First-principles data

compound  symmetry  functional  result
Zr₃Au₄Ga₂  C2/m  DFT (r2SCAN)  saturation magnetization 0.001 T; Fermi-level spin polarization 7 %
Eu3Sb5O12  I-43m  DFT (r2SCAN)  saturation magnetization 0.65 T
Hf4Ru3Ir  I4/mmm  DFT (r2SCAN)  saturation magnetization 0.029 T; Fermi-level spin polarization 15 %
Zr6Co23  Fm-3m  DFT (r2SCAN)  saturation magnetization 1.02 T; Fermi-level spin polarization -23 %
(NH4)2NbCl6  Fm-3m  r2SCAN+rVV10  saturation magnetization 0.049 T
NiPt₂  I4/mmm  DFT (r2SCAN)  saturation magnetization 0.47 T; Fermi-level spin polarization -50 %
PuPO₄ (plutonium(III) phosphate)  P2₁/c  DFT (r2SCAN)  saturation magnetization 0.79 T
WCo₂  P6₃/mmc  DFT (r2SCAN)  saturation magnetization 1.10 T; Fermi-level spin polarization -25 %
Sr₄CoO₆  R-3c  r2SCAN+U  saturation magnetization 0.074 T
Sr₂YIrO₆  P2₁/c  DFT (r2SCAN)  saturation magnetization 0.17 T; Fermi-level spin polarization -100 %
La₂MgCo₉  R3m  DFT (r2SCAN)  saturation magnetization 0.85 T; Fermi-level spin polarization -63 %
La₄CuTe₃  P2/c  r2SCAN+rVV10  saturation magnetization 0.024 T; Fermi-level spin polarization -13 %